Simulation summary

amorphous In-Ga oxide (In:Ga = 1:5), In atom (bonded to 5 O; 3.10 Å from the defect) at interstitial H (charge -1; as H on metal; nearest metals Ga at 1.6 Å, In at 2.3 Å, Ga at 3.0 Å, In at 3.1 Å and Ga at 3.2 Å) / LAK on r²SCAN geometries (remark: such values missed their lab check, which had only other elements; a learned potential made the glass; usually not the lowest form at this charge) / ¹¹⁵In quadrupole coupling C_Q (eQV_zz/h): -170 MHz
amorphous oxide of In and Ga in the atomic ratio 3:1, In atom (bonded to 6 O; 3.77 Å from the defect) at an O vacancy with one H 2.3 Å away (charge -1; as H on metal; the missing O was bonded to 3 In; the metals nearest to the vacant site are In at 1.3 Å, In at 2.0 Å, In at 2.5 Å, In at 3.7 Å and In at 3.8 Å) / HSE06 on r²SCAN geometries (remark: such values missed their lab check, which had only other elements; a learned potential made the glass; the structure isn't a minimum in HSE06; it may ionize in a larger cell; metals trap two of the electrons, and in HSE06 such forms are almost never as stable as charge +1) / ¹¹⁵In quadrupole coupling C_Q (eQV_zz/h): -267 MHz
amorphous oxide of In and Zn in the atomic ratio 2:1, In atom (with a share of the trapped electrons; neighbours O at 2.12, 2.13, 2.16 and 2.47 Å; nearest metal In at 3.07 Å; 1.64 Å from the defect) at an O vacancy (charge 0; the missing O was bonded to 3 In; nearest metals In at 1.6 Å, In at 2.0 Å, In at 2.1 Å, Zn at 3.6 Å and Zn at 3.6 Å) / LAK on r²SCAN geometries (remark: such values missed their lab check, which had only other elements; a learned potential made the glass; the sign means little, as η is near 1) / ¹¹⁵In quadrupole coupling C_Q (eQV_zz/h): -110 MHz / EFG asymmetry parameter η: 0.89
amorphous In-Ga-Zn oxide (In:Ga:Zn = 3:1:1), In atom (bonded to 5 O; to 6 O without the defect; 2.68 Å from the defect) at an O vacancy (charge +2; the missing O was bonded to 2 In and 2 Zn; nearest metals Zn at 2.2 Å, In at 2.5 Å, Zn at 2.6 Å, In at 2.7 Å and Zn at 3.6 Å) / r²SCAN (remark: such values missed their lab check, which had only other elements; a learned potential made the glass) / ¹¹⁵In quadrupole coupling C_Q (eQV_zz/h): 174 MHz / EFG asymmetry parameter η: 0.43